Simulation summary

r2SCAN run on CeYSeS in R3m finished: unscreened intraband plasma energy = 3.22 eV, lowest plasmon energy = 2.87 eV, width of the transparent window on the high-energy side of the plasmon = 0.00 eV, plasmonic FOM (−Re ε/Im ε) at 633 nm = 0.79, absorptance averaged over the solar spectrum in the opaque limit = 42 %, luminous transmittance T_lum for a 10 nm thin film = 61 %
r2SCAN+rVV10 run on full-Heusler AuBa₂Sb finished: energy above the convex hull = 13 meV atom⁻¹, cohesive energy Ec = 3.87 eV atom⁻¹, mass density = 7.15 g/cm^3, E_form (SOC) = -1.082 eV atom⁻¹
r2SCAN+rVV10 run on defect chalcopyrite cadmium indium telluride in I4̄, #82 finished: ⟨V_Bader⟩(Cd) = 24.4 Å³, ⟨V_Bader⟩(In) = 24.6 Å³, ⟨V_Bader⟩(Te) = 43.3 Å³
r2SCAN run on Au₃La₄Ge in Pmm2, #25 finished: atomic volume = 27.8 Å3/atom
r2SCAN run on K3Tl3PtO8 in R-3m finished: incompressibility = 80 GPa
r2SCAN+rVV10 shifted to the HSE06 gap run on C₆H₁₀NO₅P in P1̄, #2 finished: direct absorption edge (α = 1 μm⁻¹) = 4.95 eV, calculated blueshift of the absorption onset from the bandgap = 0.10 eV, direct absorption edge (α = 10 μm⁻¹) = 5.27 eV, direct optical absorption coefficient α at λ = 589 nm = 0.00 per μm, photovoltaic efficiency limit of a 0.5 μm film from direct optical transitions = 0.0 %
r2SCAN+rVV10 run on HSCl₇ in P1̄, #2 finished: atomic volume = 26.4 Å3/atom
r2SCAN+rVV10 run on Cs2Sn3Sb2S10 in P21/c finished: elastic tensor component C46 = -0.6 GPa
r2SCAN+rVV10 run on C₃₂H₂₈N₆NiO₄ in P1̄, #2 finished: nitrogen 2p occupation number per atom = 3.1, N 2p-band center vs. VBM (occupied states) = -5.82 eV, hydrogen 1s occupation number per atom = 0.7, H 1s-band center vs. VBM (occupied states) = -6.44 eV, nickel 3d occupation number per atom = 8.3, Ni 3d-band center vs. VBM (occupied states) = -1.98 eV
r2SCAN+rVV10 run on UPaRb₂S₆ in Fm3̄m, #225 finished: elastic tensor component C11 = 160 GPa, elastic tensor component C12 = 22.8 GPa, elastic tensor component C44 = 20.9 GPa
r2SCAN run on Ni₂Ti₃Zr₂ in C2/m, #12 finished: Fermi-level density of states = 0.88 per eV per atom
r2SCAN+rVV10 run on C₈H₆ClNO₂ in P2₁2₁2₁, #19 finished: electron effective mass mn* (density of states) = 11 m_e, NC (300 K) = 8.8e+20 cm⁻³, energy of the next conduction band above the lowest one = 0.00 eV, hole effective mass = 5.5 m_e, hole DOS mass mdh = 10 m_e, valence-band effective DOS at 300 K = 8.3e+20 cm⁻³
r2SCAN run on IrScGe₂ in Immm, #71 finished: dNN(Ge–Ge) = 2.41 angstrom, minimum iridium–germanium bond distance d_min = 2.42 angstrom, minimum scandium–germanium bond distance d_min = 2.83 angstrom, minimum scandium–iridium bond distance d_min = 3.07 angstrom
r2SCAN+U run on Ti₁₀O₁₃ in C2/m, #12 finished: ⟨V_Bader⟩(Ti) = 8.4 Å³, ⟨V_Bader⟩(O) = 12.1 Å³
r2SCAN run on CaRh2Sn2 in I4/mmm, 119Sn Mössbauer spectrum finished: Sn isomer shift relative to CaSnO₃ or SnO₂ = 1.76 mm/s, quadrupole splitting ΔEQ of Sn = -0.57 mm/s, zz component of the Sn electric-field-gradient tensor in its principal axis system = 6.84 ×10²¹ V/m², asymmetry parameter η of the Sn EFG tensor = 0.00
r2SCAN run on Pa₂PbF₁₁ in Ibam, #72 finished: electronic density of states N(EF) with SO coupling = 0.58 per eV per atom